DFT results

## gaseous Ru(CH3CH2O)F4
PW6B95-D3(BJ)//ωB97X-D3(BJ) results
energy of the doublet relative to the quartet: 36.0 kJ/mol

## gaseous RhCl3F3
PBE0-D3(BJ)//ωB97X-D3(BJ) results
remark: the doublet is spin-contaminated, so the true gap may be twice this; a ground state's spin is unsure; a species has a lower, rearranged form
energy of the doublet relative to the quartet: -1.6 kJ/mol